With r2SCAN+rVV10, we obtain for P63/mmc Cd(10-11) on P-62m Pd2Ge(10-11) a work of separation of 2.27 J/m², a shortest distance across of 2.65 Å and a contact potential of -0.37 eV. Calculations on amorphous Y0.7Si0.3O1.65 on monolayer MoS2 with r2SCAN with hybrid band edges (remark: a learned potential made the glass; this method failed its lab check) yield an electron barrier of 3.145 eV and a hole barrier of 1.318 eV.